DFT-r2SCAN run on low-density amorphous InGaZnO4 (4.75 g/cm³), O atom (bonded to 1 In, 1 Ga and 2 Zn; to 1 Ga and 2 Zn without the defect; 2.93 Å from the defect) at interstitial H (charge -1; as H on metal; nearest metals Ga at 1.5 Å, Ga at 3.6 Å, Ga at 3.6 Å and Zn at 3.9 Å) (remark: not checked against measurements; a learned potential made the glass; usually not the lowest form at this charge; without the cell's charged background, about 0.2 eV higher per unit of positive charge; with the core hole its sign may differ) finished: O 1s binding energy shift without final-state effects, relative to the O average in the defect-free film = -0.29 eV, change in the atom's initial-state O 1s binding energy on introducing the defect = -0.27 eV